Calculated properties

| Formula | Symmetry | Case | Functional | Result |
|---|---|---|---|---|
| Fe5Ni3 | P4/mmm | double counting: fixed, bands: r2scan, kelvin: 600 | r2SCAN+DMFT at 600 K with a fixed double counting, paramagnetic | gap in the paramagnetic DMFT spectral function 0.0 eV; max. long-lived local moment mz (DMFT, PM phase) 1.95 Bohr magnetons; largest single-axis instantaneous local moment from dynamical mean-field theory 2.44 Bohr magnetons |
| BaCaFe4O7 | Cc | - | r2SCAN+U | ρ 4.67 g/cc; energy relative to competing phases 23 meV/atom |